Simulation summary

Compound  Symmetry  System  Functional  Remark  Result
zinc oxide  -  substitutional Al on the Zn site paired with substitutional N on the O site, charge 0, Cs symmetry, local vibrational mode: the highest of 9, shared by the defect's Al and N  HSE06 at r²SCAN's lattice  its lab check passed, but had no case like this  wave number within the harmonic approximation 813 cm-1
monoclinic IGZO  No. 10  substitutional Al on the Ga site paired with a native O interstitial, Ga and Zn ordered in rows, charge +1, spin 1/2, about Cs symmetry, nucleus: Al with 5 O at 1.81 to 1.95 Å, part of the defect, 1.95 Å from the atom with the most spin  DD-PBE0 on HSE06 geometries  the isotropic part lacks core polarization  ²⁷Al isotropic hyperfine coupling constant -6.13 MHz; axial hyperfine coupling constant b of ²⁷Al with A∥ = a + 2b 0.99 MHz
gaseous RuO2(OH)2  -  name: dihydroxodioxoruthenium  ωB97M-V//ωB97X-D3(BJ)  not checked against measurements; unsure, as CCSD(T) disagrees  vertical electron affinity EA_v 2.20 eV; first VDE of the corresponding monoanion 3.00 eV
tetragonal niobium trialuminide  No. 139  N at an interstitial site, D0_22 structure  RPBE + defect scattering theory  not checked against measurements; only the initial slope, as a whole at.% may add far less  isotropic average of the dilute-limit defect resistivity per at.% 87.4 μΩ cm per at.%
the aqueous cleavage of the Si-N bond of SiF3-NH2 (a cluster model of silicon nitride) by F⁻  -  3 further explicit waters, etchant at 1 mol/L, associative path  PBE0-D3(BJ)/SMD//B3LYP-D4  this method missed its lab check; the change with temperature is unreliable; rough, as its top isn't a saddle; ωB97M-V's Si-N barriers are far below those from measured etch rates  common logarithm of the transition-state theory (TST) rate per bond per second in 1 molar etchant at 80 °C 5.8
one Co atom on suspended single-layer 1H-MoSe2 with one O substituting for Se on the upper side  -  adsorbed from above, 81-atom sheet supercell  HSE06+rVV10 on r²SCAN+rVV10 geometries  -  E_HOMO vs. vacuum level on the side with the atom -4.38 eV; LUMO energy relative to the vacuum level on the atom's side -3.83 eV
an isolated pair of neutral Sn and Pt atoms  -  lowest electronic state found, classical scattering by the repulsive part of the potential, by centre-of-mass energy  scalar-relativistic MP2  not checked against measurements  momentum transfer cross-section σmt at a collision energy of 100 eV 5.65 Å²; momentum transfer cross-section σmt at a collision energy of 300 eV 3.77 Å²
O interstitial in amorphous In-Ga-Zn-O (In:Ga:Zn = 1:1:2)  -  at a site where it rests at charge 0 as a peroxide ion, with O bonded to Ga at 2.13 Å, Zn at 2.16 Å, In at 2.22 Å, and O bonded to Ga at 1.91 Å, Zn at 2.10 Å, Zn at 2.11 Å, Fermi level at the conduction band minimum, against ½O2  r²SCAN  a learned potential made the glass; not checked against measurements, and a related check on crystals missed; a single hole may be bound too weakly; one site in one model  charged-state formation energy (q = -1) 0.41 eV
amorphous In-Ga-Zn oxide (In:Ga:Zn = 3:1:1)  -  O atom (bonded to 3 In and 1 Ga; to 2 In and 1 Ga without the defect; 2.28 Å from the defect) at interstitial H (charge -1; as H on metal; nearest metals In at 1.8 Å, Ga at 1.9 Å, In at 2.8 Å, In at 3.0 Å and In at 3.2 Å)  HSE06 on r²SCAN geometries  such values missed their lab check; a learned potential made the glass; usually not the lowest form at this charge  ¹⁷O quadrupole coupling C_Q (eQV_zz/h) 4.23 MHz
CH3C(C)CH3 adspecies on the Al termination of Al3Ti(110)  -  -  RPBE//rev-vdW-DF2  the same calculation in rev-vdW-DF2 missed its lab check  formation energy referenced to gas-phase CH4 and H2 4.64 eV
TaN  P-6m2  WC-type structure, under a constant hydrostatic pressure of 8 GPa, in tension along [2-1-10], other stresses relaxed, stress and strain counted from the hydrostatic state  GGA-PBEsol  -  tensile Cauchy stress σ at a strain of 1% 5.95 GPa; tensile Cauchy stress σ at a strain of 2.5% 14.4 GPa; tensile Cauchy stress σ at a strain of 5% 27.2 GPa; tensile Cauchy stress σ at a strain of 7.5% 38.1 GPa; tensile Cauchy stress σ at a strain of 10% 47.0 GPa; tensile Cauchy stress σ at a strain of 12.5% 54.2 GPa
precursor complex in the gas-phase ligand metathesis of GaF3 with SiH2Cl2 giving GaHF2 and SiHCl2F  -  total electron spin 0  ωB97X-D3(BJ)  -  Si-F bond distance (bond that forms during the reaction) 2.63 Å; Si-F MBO (bond formed on reaction) 0.10
freestanding (101)-oriented Hf0.5Zr0.5O2 thin film 12 cation layers thick, cut from the ferroelectric orthorhombic Pca2_1 phase  -  polar c axis, alternating Hf/Zr planes, 1 × (F⁻ added to the positive face, O → F on the negative face) per 37 Å² surface cell  one-shot HSE06 on r²SCAN+rVV10 orbitals and geometries  not checked against measurements; the k-mesh can miss a band edge  electron affinity (EA) based on the bulk conduction band edge, on the face with positive polarisation charge 2.04 eV; electron affinity from the bulk CBM at the negative polar surface 2.33 eV
reaction VO2F(g) → VOF(g) + O(g)  -  -  CCSD(T)//ωB97X-D3(BJ)  not checked against measurements; some of this molecule's thresholds have a large triples correction  energy required to break the bond at T = 0 K 5.93 eV
a-SiN:H ([H] = 20 at.%, cell composition Si44N62H26)  -  reaction Si-N + H2S → Si-SH + H-N of one molecule with one Si-N bond, attack on Si bonded to 4 N, cleaving one typical 1.75 Å bond to N that links 3 Si, at 112° and 124° to that bond  r²SCAN+rVV10  the glass is a bond-switching model; other bonds change too; the attacked bond doesn't fully break  change in zero-point energy from the isolated gas molecule and empty glass to the transition state 0.07 eV; ZPVE contribution to the reaction energy ΔEr (w.r.t. the gas-phase reactant and guest-free glass) 0.21 eV
In-Ga-O in the amorphous phase (In:Ga at. ratio 1:1)  -  In atom (bonded to 6 O; 2.61 Å from the defect) at interstitial H (charge -1; as a hydroxyl; nearest metals Ga at 2.6 Å, In at 2.6 Å, In at 2.6 Å, In at 2.7 Å and In at 3.2 Å)  HSE06 on r²SCAN geometries  such values missed their lab check, which had only other elements; a learned potential made the glass; it may ionize in a larger cell; metals trap two of the electrons, and in HSE06 such forms are almost never as stable as charge +1  nuclear quadrupole interaction constant C_Q(¹¹⁵In) 244 MHz
F interstitial in amorphous In-Ga-Zn-O (In:Ga:Zn = 10:1:1)  -  EF = E_CBM, μ = ½E(F2)  HSE06 (relaxed in HSE06)  a learned potential made the glass; not checked against measurements  site-to-site variation (standard deviation) of ΔHf for the defect with charge -1 0.32 eV
isolated slab of 7 cation layers cleaved from bulk rutile SnO2 (P42/mnm) along the (101) plane  -  without adsorbed species  r²SCAN on r²SCAN+rVV10 geometries  not checked against measurements  specific surface energy (mean of both faces) 1.72 J m⁻²; energy with the rutile-structured bulk (P42/mnm) taken as zero 417.6 meV per cation; absolute vacuum-level difference between the two surfaces 0.00 eV
gas-phase ion-pair formation e⁻ + BCl2(acac) → BCl2⁺ + acac⁻ + e⁻  -  acac: acetylacetonato  ωB97M-V//ωB97X-D3(BJ)  not checked against measurements  Eth (thermochemical, 0 K) 10.32 eV
β-Si3N4(0001) surface with 6.0 NH2 and 6.0 NH groups per nm²  -  Al atom (in C4H10AlO; bonded to O and C, and to 3 N of the surface) of the adsorbed product of the step N-H* + AlMe2(OiPr) → N-AlMe(OiPr)* + CH4, areal coverage of 0.67 per square nanometer  r²SCAN ΔSCF on r²SCAN+rVV10 geometries  not checked against measurements; the product may have lower forms  Al 2p3/2 core-level binding energy shift ΔEB referenced to Al bonded to O and 2 C in the free Al(CH3)2(OiPr) molecule -2.18 eV; initial-state part of the Al 2p3/2 shift (relative to Al bonded to O and 2 C in gaseous AlMe2(OiPr)) -0.76 eV; final-state (screening) part of the Al 2p3/2 shift (relative to Al bonded to O and 2 C in gaseous AlMe2(OiPr)) -1.42 eV
gaseous Zn(SiH3)2⁻  -  doublet, anion of: bis(silyl)zinc  ωB97X-D3(BJ)  -  Hirshfeld partial charge on zinc -0.07 e; Hirshfeld charge on each silyl ligand -0.46 e; Hirshfeld spin density on Zn 0.63; Hirshfeld spin population on each silyl ligand 0.18
gas-phase dissociative electron attachment e⁻ + BMe2(CH2tBu) → BMe2⁻ + CH2tBu  -  -  r²SCAN-D4//ωB97X-D3(BJ)  not checked against measurements  Eth (thermochemical, 0 K) 4.02 eV
Bi_6 cluster on Si(100)-(2×1) with H on both dimer atoms, one apiece  -  most stable cluster geometry obtained, surface reaction not included  r²SCAN+rVV10  this method missed its lab check  cohesive energy per atom of the adsorbed cluster, including its bonding to the surface, vs. free atoms (positive = bound) 2.08 eV; reaction energy for dissociation into adsorbed fragments of 4 and 2 atoms 1.63 eV
gaseous Ru(cod)(CO)⁻  -  doublet, anion of: carbonyl(1,5-cyclooctadiene)ruthenium  ωB97X-D3(BJ)  -  ZPE 5.142 eV
Ta–O bond cleavage in TaO(OH)2-OTaO(OH)2 (a cluster model of Ta2O5) by NH3 in aqueous solution  -  3 extra explicit H2O, [etchant] = 1 M, incoming ligand coordinates to the metal first  r²SCAN-D4/SMD//B3LYP-D4  this method missed its lab check; includes the metal's uptake of water; the metal may hold too few waters; forms with a further bridge, which can be much lower, were left out  ΔG of the reactant complex vs. separated reactants (25 °C) -82.3 kJ mol⁻¹; G_rel of the 1st TS (forming Ta–N bond, 25 °C, zero at separated reactants) -21.7 kJ mol⁻¹; ΔG of the intermediate vs. separated reactants (bond intact, new ligand other than H2O on the metal, 25 °C) -82.9 kJ mol⁻¹; ΔG(isolated reactants → transition state 2) for cleavage of the Ta–O bond at 25 °C -14.6 kJ mol⁻¹; Gibbs free energy of the product complex relative to the separated reactants at 25 °C -49.5 kJ mol⁻¹
Ga-N bond breaking by acid hydrolysis (H3O⁺, aqueous) in the Ga(OH)2(H2O)-NH2 cluster model of GaN  -  hydrolysis in 1 M etchant with 3 extra explicit solvent waters  PBE0-D3(BJ)/SMD//B3LYP-D4  this method missed its lab check; includes the metal's uptake of water; the metal may hold too few waters  ΔG of the reactant complex vs. separated reactants (25 °C) -7.6 kJ mol⁻¹; Gibbs energy of the transition state relative to the separated reactants (Ga-N breaks and H transfer, 25 °C) 38.5 kJ/mol; Gibbs free energy of the product complex relative to the separated reactants at 25 °C -11.8 kJ mol⁻¹
dysprosium-doped wurtzite AlN (33.3% of cation sites)  -  stress-free, Al32Dy16N48 SQS supercell, one configuration, monodomain  LDA  not checked against measurements  stiffness coefficient C11 256 GPa; stiffness coefficient C12 137 GPa; stiffness coefficient C13 128 GPa; stiffness coefficient C33 226 GPa; stiffness coefficient C44 73 GPa
Ga dangling bond (backed by three N) with Si in place of the Ga near the interface of SiO2 on the polar faces of Al0.25Ga0.75N  -  in Al0.25Ga0.75N, 0.6 Å from the metal-polar Al0.25Ga0.75N(0001)/SiO2 interface (no. 1)  r²SCAN  one site in one model; shallow levels aren't counted; its depth differs with its charge  energetically favoured charge state with EF at the top of the Al0.25Ga0.75N valence band 2 e; q (EF at Al0.25Ga0.75N CBM) 0.00 e
pseudomorphic Ag on Ta(100)  -  -  r²SCAN+rVV10  this method missed its lab check on wetting  ΔE per atom for adding monolayer 1 from unstrained bulk metal (< 0 for wetting) -0.42 eV; differential formation energy per atom of monolayer 2 (reference: unstrained bulk metal) -0.18 eV; differential formation energy per atom of monolayer 3 (reference: unstrained bulk metal) 0.06 eV; change in surface energy on adding the first monolayer, relative to the bulk metal -0.62 J m⁻²; average energy per atom to desorb the whole first monolayer as free atoms 3.59 eV; energy per atom to bury the first monolayer beneath the top substrate layer 2.29 eV
reaction 8 AlH3(N(CH3)3)(g) + TaBr5(g) → Al3Ta(s) + 5 AlH2Br(g) + 8 N(CH3)3(g) + 7 H2(g)  -  -  optB88-vdW//rev-vdW-DF2  this method missed its lab check, putting depositions too far uphill  reaction energy (electronic) 2.94 eV; ΔG_rxn (200 °C, each gas at 1 bar) -4.77 eV; ΔG_rxn (300 °C, each gas at 1 bar) -6.22 eV; ΔG_rxn (400 °C, each gas at 1 bar) -7.68 eV
HF-mediated Si–N bond breaking with H3O⁺ participation in the Si(NH2)2(OH)-N(SiH3)2 cluster model of SiN_x in aqueous media  -  explicit solvation by 3 extra waters, 1 molar etchant in preassociated form, associative channel  ωB97M-V/C-PCM//B3LYP-D4  this method missed its lab check; probably overstates the barrier, as another protonated group would leave first; ωB97M-V's Si-N barriers are far below those from measured etch rates  effective activation Gibbs energy at 25 °C (maximum rise above the lowest preceding minimum, reactants included) 49.6 kJ mol⁻¹; log₁₀(k_TST/s⁻¹) per bond (25 °C, [preassociated etchant] = 1 M) 4.1
the gas-phase dissociative electron attachment e⁻ + Nb(O)Me3 → NbMe3⁻ + O  -  -  ωB97M-V//ωB97X-D3(BJ)  not checked against measurements  Eth (thermochemical, 0 K) 7.25 eV